First-principles data

Fr₂Se₃(110) surface (#36), 6.5 Å thick film by r2SCAN => surface energy 0.14 J/m2
Se₄TeZr (#10), nanosheet, 1-layer by HSE06+D3 => calculated smallest direct gap 1.492 eV
Na5InO4 (Pmmn), (100) surface, 11.0 Å film by r²SCAN+rVV10 => electron affinity 2.29 eV
Ni2Si, (100) film, about 8 Å thick, with Co for the outermost Ni by PBEsol+SOC => net magnetic moment 0.10 μB/atom